crystal, symmetry, case, theory, remark, result
Ge2 P2 Sr1, #105, "strontium vacancy, Wyck. 2a, frac. coords. 0 0 0", r2SCAN with HSE06 band edges, -, charge-state transition level (0/-) referenced to the VBM 0.01 eV; charge-state transition level (0/-) under the CBM 1.11 eV; charge-state transition level (-/2-) referenced to the VBM 0.05 eV; charge-state transition level (-/2-) under the CBM 1.07 eV
Al3 Ga1 N4(001) surface, #6, "AlN termination above AlN and AlN, from the bulk band edges", HSE06, -, electron affinity 1.7 eV
thorium tetrachloride, #141, chlorine vacancy, DD-RSH-CAM, further charges may be stable, charge-state transition level (+/0) referenced to the VBM 5.72 eV; charge-state transition level (+/0) under the CBM 1.05 eV
monoclinic ZrO2, P21/c, La on Zr's site next to interstitial H, HSE06, the host may rearrange around La_Zr–H_i(+2), charge-state transition level (2+/+) referenced to the VBM 0.31 eV; charge-state transition level (2+/+) under the CBM 4.90 eV